Computed values

ordered In₀.₅Ga₁.₅Sn (Cmmm) was studied in r²SCAN, where its states at Fermi level with spin-orbit coupling equals 0.42 per eV per atom.
SrLa₂Sn₂ (P4/mbm) was studied in r²SCAN, where its states at Fermi level with spin-orbit coupling equals 0.40 per eV per atom.
Within r²SCAN, HfTi₂NiPd₃As₄ (Pm) is found to have a states at Fermi level with spin-orbit coupling of 0.13 per eV per atom.
MnIr₆Ga₅ (Immm) was studied in r²SCAN, where its states at Fermi level with spin-orbit coupling equals 0.16 per eV per atom.
Within r²SCAN, Ti₈RhBi₂ (C2/m) is found to have a states at Fermi level with spin-orbit coupling of 0.73 per eV per atom.
Within r²SCAN, Y4GaBi (C2/c) is found to have a states at Fermi level with spin-orbit coupling of 0.66 per eV per atom.
Within r²SCAN, WMnNi₂ (I4/mmm) is found to have a states at Fermi level with spin-orbit coupling of 0.57 per eV per atom and a cohesive energy with spin-orbit coupling of 4.98 eV/atom.
Cs₂Cu₂VTe₄ (C222) was studied in r²SCAN+rVV10, where its states at Fermi level with spin-orbit coupling equals 0.27 per eV per atom.
Within r²SCAN+rVV10, Tl₂ScPaTe₄ (P2/m) is found to have a states at Fermi level with spin-orbit coupling of 0.45 per eV per atom.
Pa₂O₂Se (P-3m1) was studied in r²SCAN, where its states at Fermi level with spin-orbit coupling equals 1.28 per eV per atom.
Within r²SCAN, Ba2MgPt2 (Ibam) is found to have a states at Fermi level with spin-orbit coupling of 0.44 per eV per atom.
Within r²SCAN, Cr₄SnGeN₂ (P-6m2) is found to have a states at Fermi level with spin-orbit coupling of 0.14 per eV per atom.